First-principles data

| formula | space group | case | functional | result |
|---|---|---|---|---|
| WReS2Te2 | Pm | sheet, 1 layer | PBE+D3(BJ) | mean distance to the nearest neighbour 2.494 Å; height between the outermost atoms 3.946 Å; lattice constant a 3.249 Å; lattice constant b 5.708 Å |
| Al2 Ga1 In1 N4 | Cm | (0 1 0) slab, slab thickness = 4.8 Å | r2SCAN | mean distance to the nearest neighbour 1.871 Å; distance between the film's outermost nuclei 3.507 Å; shortest distance between two atoms 1.795 Å |
| CdI2-type MgBr2 | P-3m1 | sheet, 1 layer | PBE+D3(BJ) | mean distance to the nearest neighbour 2.675 Å; height between the outermost atoms 3.034 Å; lattice constant a 3.817 Å |
| Cd1 Se1 | - | (110) surface slab, t ≈ 13 Å, outermost Se atoms replaced with S | PBE | mean distance to the nearest neighbour 2.593 Å; height between the outermost atoms 10.98 Å; distance from a replaced site to the nearest atom of the rest of the film 2.517 Å |
| Al6 Co1 Ir5 | Cmmm | (0 1 0) slab, slab thickness = 19.1 Å | PBE | mean distance to the nearest neighbour 2.537 Å; distance between the film's outermost nuclei 17.16 Å; shortest distance between two atoms 2.470 Å |
| Bi2 O1 Se2 | P4/nmm | (1 0 0) slab, slab thickness = 6.1 Å | PBEsol | mean distance to the nearest neighbour 2.562 Å; distance between the film's outermost nuclei 4.088 Å; shortest distance between two atoms 2.122 Å |
| PbSeO3 | P21/m | sheet, 2 layers | rev-vdW-DF2 | mean distance to the nearest neighbour 1.860 Å; height between the outermost atoms 7.250 Å; mean spacing of the layers 4.231 Å |
| Pb1 S2 Se1 Sn1 | - | two-dimensional crystal | rev-vdW-DF2 | mean distance to the nearest neighbour 2.679 Å; height between the outermost atoms 7.364 Å; lattice constant a 3.866 Å; lattice constant b 6.702 Å; mean distance from Se to its 3 nearest neighbours 2.755 Å; mean distance from S to its 3 nearest neighbours 2.667 Å |
| Hg4 Se1 Te4 Zn1 | R3m | (11$\bar{2}$0) slab, slab thickness = 9.0 Å | PBEsol | mean distance to the nearest neighbour 2.666 Å; distance between the film's outermost nuclei 7.554 Å; shortest distance between two atoms 2.583 Å |
| Be2 Ca1 Ge2 | P4/nmm | (1 0 0) slab, slab thickness = 5.9 Å | LDA | mean distance to the nearest neighbour 2.432 Å; distance between the film's outermost nuclei 4.334 Å; shortest distance between two atoms 2.255 Å |
| hexagonal GaP | - | (10$\bar{1}$0) slab, slab thickness = 13.4 Å | PBE | mean distance to the nearest neighbour 2.349 Å; distance between the film's outermost nuclei 11.64 Å; shortest distance between two atoms 2.271 Å |
| HfTi2N3 | I4/mmm | (110) surface, 4.3 Å film | PBEsol | mean distance to the nearest neighbour 2.073 Å; distance between the film's outermost nuclei 2.289 Å; shortest distance between two atoms 2.059 Å |